First-principles data

a collision-limit estimate on ωB97M-V//PBE0-D3(BJ) run on gas-phase reaction NbCl5(AsH3) → NbCl5 + AsH3 (remark: not checked against measurements; at the collision or kT/h limit) finished: upper-bound log10 k(p→∞) at 200 °C, with k in s⁻¹ = 13.0
r2SCAN+rVV10 run on hydrogenated amorphous silicon carbonitride (SiCN:H) with 39% H (modelled as Si36N22C28H54), reaction Si-H + H2S → Si-SH + H2 of one molecule with one Si-H bond, at one 1.5 Å bond picked for a low transition state, with the attacked Si bonded to 2 H, 1 N and 1 C, and the leaving H to 1 Si, in the product (remark: the glass is a bond-switching model) finished: Si(attacked)–S(molecule) distance = 2.16 Å
DD-PBE0 on r2SCAN+rVV10 geometries run on tetragonal germanium dioxide finished: calculated bandgap energy = 4.29 eV; vs experimental value: band gap 4.68 eV (rutile)
hybrid DFT (HSE06) run on V_O–H complex near the a-Al2O3/a-In3GaZn2O8 interface, 1.3 Å from interface 1 on the amorphous In3GaZn2O8 side (remark: one site in one model; one charge is only metastable; the passivant doesn't stay bonded at the defect; includes a wider rearrangement of the stack; this method missed its lab check) finished: thermodynamic transition level ε(+3/+2) relative to the valence band maximum of amorphous In3GaZn2O8 = 3.43 eV
RPBE//r2SCAN+rVV10 run on rearranged form of amorphous Si3N4 with F and NH, after replacing 2.6 N per nm² by 3 F each, reaction N(surface) + 3/2 F2(g) → 3 F(surface) + 1/2 N2(g), 1.16 nm² slab cell (remark: not checked against measurements; a rebuilt layer, which a real surface needn't reach; its edge-sharing tetrahedra may be unusually reactive; one patch of a glass that a learned potential made) finished: mean energy change of the reaction on going from zero to this coverage = -10.73 eV
r2SCAN+rVV10 on rev-vdW-DF2 geometries run on bare wurtzite ZnO(10-10), ordered monolayer of the phosphonic acid C7H9O3P (R-PO(OH)2 → RPO3H* + H*, R = benzyl, H* on a surface anion), 2-molecule cell, 3.98 molecules/nm² (remark: this kind of calculation missed its lab check; such changes were mostly too negative; protons moved, so the layer isn't quite the equation's product) finished: coating-induced vacuum level shift without band bending = 0.08 eV
B2GP-PLYP-D3(BJ)//ωB97X-D3(BJ) run on gaseous Mo(OAc)3⁻, quintet, anion of: tris(acetato)molybdenum finished: relative electronic energy of the triplet (quintet = 0) = 0.59 eV
scalar-relativistic ωB97M-V run on isolated neutral Mo–In diatomic system, lowest-energy electronic solution found, vs. two non-interacting atoms (remark: not checked against measurements) finished: potential energy of interaction with the atoms 0.35 Å apart = 8202.6 eV, potential energy of interaction with the atoms 0.4 Å apart = 5623.7 eV, potential energy of interaction with the atoms 0.45 Å apart = 4010.8 eV, potential energy of interaction with the atoms 0.5 Å apart = 2965.9 eV, potential energy of interaction with the atoms 0.6 Å apart = 1706.1 eV, potential energy of interaction with the atoms 0.7 Å apart = 998.2 eV